Formula	Space group	System	Functional	Result
InGaSTe	P-6m2	-	DFT-LDA	calculated energy gap between occupied and unoccupied states 0.000 eV
B5As3Sb2	C2	(100) surface plane, 11.7 Å film	HISS	ionisation energy 5.91 eV